{"formula": "Ag2 Pb2 Se3", "sg": "C2/m, monoclinic", "xc": "r²SCAN", "hole effective mass (harmonic mean over directions) [m₀]": 0.442}
{"formula": "Al1 Ga2 N1 P2", "sg": "Cm, monoclinic", "xc": "r²SCAN", "hole effective mass (harmonic mean over directions) [m₀]": 0.487, "Voigt–Reuss–Hill shear modulus [GPa]": 66.33, "Hill Young's modulus E_H [GPa]": 165.6, "Poisson's ratio (Voigt–Reuss–Hill average)": 0.248, "H_V (empirical estimate) [GPa]": 10.02}
{"formula": "Al1 Cd1 In1 O4", "sg": "Imma, orthorhombic", "xc": "r2SCAN+D3(BJ)-ATM", "remark": "doubtful", "hole effective mass (harmonic mean over directions) [m₀]": 1.447}
{"formula": "CsRbTl2Hg2S4", "sg": "P2", "xc": "HSE", "remark": "doubtful", "hole effective mass (harmonic mean over directions) [m₀]": 1.048}
{"formula": "Cl6 In1 Tl2 Y1", "sg": "R3, rhombohedral", "xc": "AM05", "hole effective mass (harmonic mean over directions) [m₀]": 0.969}
{"formula": "Al1 In1 S4 Zn1", "sg": "I-4, tetragonal", "xc": "GGA-PBEsol", "remark": "doubtful", "hole effective mass (harmonic mean over directions) [m₀]": 0.482}
{"formula": "Ag1 Cl4 Cs5", "sg": "I4/mmm, tetragonal", "xc": "r²SCAN", "hole effective mass (harmonic mean over directions) [m₀]": 0.573}
{"formula": "Al4 Ga1 N5", "sg": "I4/m, tetragonal", "xc": "r²SCAN", "remark": "doubtful", "hole effective mass (harmonic mean over directions) [m₀]": 0.587}
{"formula": "Ga3 N7 Sc4", "sg": "R-3m, rhombohedral", "xc": "vdW-DF2", "hole effective mass (harmonic mean over directions) [m₀]": 0.579}
{"formula": "Pb2 Rb2 Se4 Sr1", "sg": "C2/m, monoclinic", "xc": "LDA", "hole effective mass (harmonic mean over directions) [m₀]": 0.953}
{"formula": "As1 K1 Li2", "sg": "R-3m, rhombohedral", "xc": "vdW-DF2", "hole effective mass (harmonic mean over directions) [m₀]": 0.309, "Voigt–Reuss–Hill shear modulus [GPa]": 13.86, "Hill Young's modulus E_H [GPa]": 33.77, "c11 [GPa]": 70.73, "c12 [GPa]": 11.24}
{"formula": "Cd2 Mg1 O6 Zn3", "sg": "P1, triclinic", "xc": "LDA", "hole effective mass (harmonic mean over directions) [m₀]": 0.399}